{"compound": "Ca5AsP7", "space_group": "Cm", "method": "r2SCAN", "average nearest-neighbor distance for phosphorus atoms [angstrom]": 2.164, "average nearest-neighbor distance for arsenic atoms [angstrom]": 2.275}